r2SCAN+rVV10 gives Po6Rb2Tl (Immm, orthorhombic) a minimum plasma frequency over polarization directions of 0.56 eV, a solar absorptance of a flat surface of 33 %, a localized surface plasmon resonance quality factor −ε1/ε2 at 633 nm of 5.16, a R(633 nm) of 70 %, a T_vis (daylight, 10 nm thick film) of 80 % and a polarization contrast in reflectance at 633 nm of 74 points. r2SCAN+rVV10 gives Br2Cs2I4Pd (Imm2, orthorhombic) an average volume per atom of 37.7 Å³/atom. r2SCAN, from the Fermi surface gives Li2MnP2 (I-42d, tetragonal) a ⟨ħω_p⟩ of 2.09 eV. r2SCAN+rVV10 gives BaHISe (P63mc, hexagonal) an average volume per atom of 34.7 Å³/atom. DFT (r2SCAN) predicts that La2O2(CN2) (P-3m1) has a total (electronic + ionic) dielectric constant of 13.1. r2SCAN, of the electrons alone, at long wavelengths gives AlAsO4 (I-4, tetragonal) a n of 1.514 and a n_max − n_min of 0.008. Measurements on AlAsO4 (trigonal, P3121) find a refractive index of 1.596 (at 589.6 nm). DFT (r2SCAN) predicts that La4Pd12Sb (Im-3m, cubic) (no spin) has a theoretical density of 9.86 g/cm3, a cohesive energy (E_coh) of 4.83 eV per atom and a DOS at EF of 0.226 per eV per atom. DFT (r2SCAN) gives Sn3Sr (Pm-3m, cubic) a theoretical density of 6.47 g/cm3, an energy above the convex hull of competing phases of 82 meV atom⁻¹, a cohesive energy (E_coh) of 3.27 eV per atom and a DOS at EF of 0.25 per eV per atom. DFT (r2SCAN) gives Br2CsF (Pmc21, orthorhombic) a theoretical density of 4.07 g/cm3, an energy above the convex hull of competing phases of 9 meV atom⁻¹ and a cohesive energy (E_coh) of 2.54 eV per atom. r2SCAN+rVV10 gives Cl3K (Pnma, orthorhombic) a heat of formation of -1.28 eV per atom. PBEsol, from the optical spectrum predicts that Au4Sn5 (R3m, rhombohedral) (wavelength: 633, thickness: 10) has a free-carrier plasma frequency ωp of 6.63 eV. DFT (r2SCAN) gives AcO3Sc (Pnma, orthorhombic) a high-frequency dielectric constant of 4.51, a min. optical phonon freq. (Γ point) of 68 1/cm, a top of the phonon spectrum at Γ with the LO–TO correction applied of 682 1/cm and a mean infrared-active phonon frequency of 163 1/cm. DFT (r2SCAN) predicts that Al5B4Os8V (P4/mmm, tetragonal) has a theoretical density of 13.50 g/cm3, a cohesive energy (E_coh) of 6.64 eV per atom and a DOS at EF of 0.267 per eV per atom. r2SCAN+D4, averaged at 300 K gives Br2Hg3 (C2/m, monoclinic) an average hole effective mass of 0.56 m_e. hybrid DFT (HSE06) predicts that F6Pb2Sn (P21/c, monoclinic) has a calculated energy band gap of 4.54 eV. r2SCAN+rVV10 predicts that Br2O2Sr2Zn (I4/mmm, tetragonal) has a net magnetic moment μ of 0.00 μB per atom. DFT (r2SCAN) predicts that CuH2Li2 (I4/mmm, tetragonal) has a theoretical density of 3.01 g/cm3, an energy above the convex hull of competing phases of 162 meV atom⁻¹, a cohesive energy (E_coh) of 2.56 eV per atom and a DOS at EF of 0.13 per eV per atom. r2SCAN+rVV10 gives GeI2 (Pnma, orthorhombic) a mean refractive index change per unit pressure of 154.37 10⁻³ per GPa, a stress-optical constant C_max of 87.7 per TPa, a maximum acousto-optical figure of merit n⁶p²/(ρv³) for longitudinal sound waves of 850.21 10⁻¹⁵ s³/kg and a Brillouin figure (n⁷p²/ρv)_max of 9960.6 10⁻⁹ m² s/kg. DFT (r2SCAN) predicts that CuOSSc (P4/nmm, tetragonal) (remark: without LO-TO splitting) has a maximum zone-center phonon frequency (no LO-TO splitting) of 592 1/cm. DFT (r2SCAN) predicts that Pd4RbSi4 (I4/m, tetragonal) has a net magnetic moment μ of 0.00 μB per atom. DFT (PBEsol) gives cubic BaCl2 (Fm-3m, cubic) a theoretical density of 3.67 g/cm3. In experiments on BaCl2 (Pnma), the density is 3.9 g/cm³ (given as relative density). DFT (r2SCAN) predicts that Cl13Na7Zn3 (P63, hexagonal) has a theoretical density of 2.25 g/cm3, an energy above the convex hull of competing phases of 57 meV atom⁻¹ and a cohesive energy (E_coh) of 3.03 eV per atom. r2SCAN, from the optical spectrum predicts that AlNiSiY (Cmcm, orthorhombic) has a free-carrier plasma frequency ωp of 4.92 eV. r2SCAN+rVV10 predicts that CsF3In (Fm-3m, cubic) has an average volume per atom of 20.2 Å³/atom. hybrid DFT (HSE06) predicts that AuSiP (R-3m) has a calculated direct band gap of 1.62 eV and a theoretical density of 6.95 g/cm3. r2SCAN with spin-orbit coupling gives double perovskite Ba2O6ScTa a valley splitting energy at the top of the valence band with the r2SCAN meta-GGA of 0.000 meV. isotropic Eliashberg theory in PBEsol gives TiP (P63/mmc) an isotropic Eliashberg Tc of 0.0 K. vdW-DF-cx gives BiK (P4/mmm, tetragonal) a heat of formation of -0.36 eV per atom. DFT (r2SCAN) predicts that LiTl (Pm-3m) has a r2SCAN logarithmically averaged phonon energy ħω_log of 7.0 meV, a clean-limit London penetration depth (r2SCAN) of 30 nm, a ξ_clean (r²SCAN) of 343 nm, a relative spread of the superconducting gap Δk across the Fermi surface in r2SCAN of 22 %, a r2SCAN product λ⟨ω²⟩ of EPC constant and mean square phonon frequency of 148 meV² and a μ₀H_c(0 K) of 24 mT. DFT (r2SCAN) predicts that Ca3Cu2FeN4 (Pmmm) has a net magnetic moment μ of 0.00 μB per atom. r2SCAN+D4, averaged at 300 K predicts that Bi2CdS4 (C2/m, monoclinic) has an average hole effective mass of 1.036 m_e. optB86b-vdW predicts that BeHN (P4/nmm, tetragonal) has a theoretical density of 1.85 g/cm3 and an energy above the convex hull of competing phases of -3 meV atom⁻¹.